At the PBEsol + Landauer transport level, carbon substituted for silicon at the (110) twin boundary in MnP-structured NiSi (number of solute atoms per unit GB area = 1.47 nm⁻²) (remark: the same calculation in r2SCAN missed its lab check on pure metals' clean boundaries) shows a specific resistance added to the clean boundary's of 0.33 fΩ m², a specific resistance of 1.48 fΩ m², a mean electron reflection probability of 47.7 % and a Landauer conductance per area of 0.3227 ×10¹⁵ S/m².
According to r2SCAN + Landauer transport, Al at the Σ = 9 (114)[1-10] symmetric tilt grain boundary in bcc Mo (replacing Mo, 4.75 solute atoms per nm²) (remark: this method missed its lab check on pure metals' clean boundaries; may not be converged) has a specific resistance added to the clean boundary's of 0.201 fΩ m², a specific resistance of 1.09 fΩ m², a mean electron reflection probability of 57.3 % and a Landauer conductance per area of 0.5251 ×10¹⁵ S/m².
At the PBEsol + Landauer transport level, ruthenium at the Σ3 (111) coherent twin boundary with a [1-10] tilt axis in fcc copper (replacing Cu, 6.02 solute atoms per nm²) (remark: the same calculation in r2SCAN missed its lab check on pure metals' clean boundaries; the solute hardly binds there; the solute's site lies off the boundary plane; may not be converged) shows a specific resistance added to the clean boundary's of 0.695 fΩ m², a specific resistance of 0.721 fΩ m², a mean electron reflection probability of 44.6 % and a Landauer conductance per area of 0.6177 ×10¹⁵ S/m².
According to LAK + Landauer transport, boron at a Σ7 (321)[-111] symmetrical tilt grain boundary in body-centered cubic tungsten (interstitially segregated, 5.32 solute atoms per square nanometre) (remark: the same calculation in r2SCAN missed its lab check on pure metals' clean boundaries; the solute changed the boundary's structure; may not be converged) has a specific resistance added to the clean boundary's of 0.48 fΩ m², a specific resistance of 1.85 fΩ m², a mean electron reflection probability of 57.3 % and a Landauer conductance per area of 0.3093 ×10¹⁵ S/m².
According to PBEsol + Landauer transport, Si substituting for Al at the Σ3 (112)[1-10] symmetric tilt grain boundary in L12 Al3Sc (0.61 solute atoms per nm²) (remark: the same calculation in r2SCAN missed its lab check on pure metals' clean boundaries; may not be converged) has a specific resistance added to the clean boundary's of -0.010 fΩ m², a specific resistance of 1.73 fΩ m², a mean electron reflection probability of 49.4 % and a Landauer conductance per area of 0.2856 ×10¹⁵ S/m².
According to LAK + Landauer transport, Cl substituting for Ru at the Σ3 (112)[1-10] symmetric tilt grain boundary in CsCl-type RuAl (number of solute atoms per unit GB area = 2.29 nm⁻²) (remark: the same calculation in r2SCAN missed its lab check on pure metals' clean boundaries; may not be converged) has a specific resistance added to the clean boundary's of 0.897 fΩ m², a specific resistance of 1.59 fΩ m², a mean electron reflection probability of 68.5 % and a Landauer conductance per area of 0.4299 ×10¹⁵ S/m².
At the r2SCAN + Landauer transport level, an C atom in an interstitial site of the asymmetric 64° (8 -9 1 12)/(3 2 -5 -18) GB in hcp Ru (rank 9 among 106 sites, lowest MLIP energy first, solute density 0.8 nm⁻²) (remark: this method missed its lab check on pure metals' clean boundaries) shows a specific resistance added to the clean boundary's of -0.009 fΩ m², a specific resistance of 0.683 fΩ m², a mean electron reflection probability (incident from the (8 -9 1 12) grain) of 53.2 %, a mean electron reflection probability (incident from the (3 2 -5 -18) grain) of 55.0 % and a Landauer conductance per area of 0.7925 ×10¹⁵ S/m².
According to r2SCAN + Landauer transport, interstitial O atom at the boundary between fcc Rh grains meeting on (1 -4 1)/(-11 -4 5), asymmetric Σ27, 35.4° (rank 75 among 146 sites, lowest MLIP energy first, solute density 1.09 nm⁻²) (remark: this method missed its lab check on pure metals' clean boundaries) has a specific resistance added to the clean boundary's of 0.030 fΩ m², a specific resistance of 0.475 fΩ m², a mean electron reflection probability (incident from the (1 -4 1) grain) of 53.0 %, a mean electron reflection probability (incident from the (-11 -4 5) grain) of 52.6 % and a Landauer conductance per area of 1.111 ×10¹⁵ S/m².
At the PBEsol + Landauer transport level, Si substituting for Ni at the Σ5 (210)[001] symmetric tilt grain boundary in CsCl-type NiAl (2.73 solute atoms per nm²) (remark: the same calculation in r2SCAN missed its lab check on pure metals' clean boundaries; may not be converged) shows a specific resistance added to the clean boundary's of 0.184 fΩ m², a specific resistance of 0.967 fΩ m², a mean electron reflection probability of 49.7 % and a Landauer conductance per area of 0.5142 ×10¹⁵ S/m².
According to LAK + Landauer transport, Ti substituting for Al at the (211) twin boundary in θ-CuAl2 (1.36 solute atoms per nm²) (remark: the same calculation in r2SCAN missed its lab check on pure metals' clean boundaries; may include another fault beside the boundary; may not be converged) has a specific resistance added to the clean boundary's of 0.127 fΩ m², a specific resistance of 1.07 fΩ m², a mean electron reflection probability of 50.1 % and a Landauer conductance per area of 0.4658 ×10¹⁵ S/m².
At the PBEsol + Landauer transport level, a C11b MoSi2 bicrystal with Mg-for-Mo substitution at its (112)[1-10] symmetric tilt boundary (number of solute atoms per unit GB area = 2.44 nm⁻²) (remark: the same calculation in r2SCAN missed its lab check on pure metals' clean boundaries; may not be converged; sensitive to the cell, as the crystal has few channels) shows a specific resistance added to the clean boundary's of -2.3 fΩ m², a specific resistance of 11.4 fΩ m², a mean electron reflection probability of 62.1 % and a Landauer conductance per area of 0.05464 ×10¹⁵ S/m².
At the PBEsol + Landauer transport level, chlorine at a Σ7 (321)[-111] symmetrical tilt grain boundary in face-centered cubic iridium (replacing Ir, 1.21 solute atoms per nm²) (remark: the same calculation in r2SCAN missed its lab check on pure metals' clean boundaries; may not be converged) shows a specific resistance added to the clean boundary's of 0.006 fΩ m², a specific resistance of 0.729 fΩ m², a mean electron reflection probability of 59.6 % and a Landauer conductance per area of 0.8164 ×10¹⁵ S/m².